Computed values

## orthorhombic In$_5$Sc$_6$Ti (Cmmm, #65)
r2SCAN meta-GGA results
log moment slope with log volume: 0.56
hydrostatic bulk modulus: 74.4 GPa

## rhombohedral Bi$_2$O$_6$ScSr (R3, #146)
r2SCAN meta-GGA results
log moment slope with log volume: -0.08
hydrostatic bulk modulus: 108 GPa

## orthorhombic Ag$_3$O$_4$P (Pmn2$_1$, #31)
r2SCAN meta-GGA results
mean Bader basin volume (Ag): 18.8 Å³
mean Bader basin volume (P): 2.9 Å³
mean Bader basin volume (O): 13.3 Å³

## Na5Cd3F12 (P-62m)
r2SCAN meta-GGA results
magnetisation: 0.043 T
spin polarisation at Fermi level: -100 %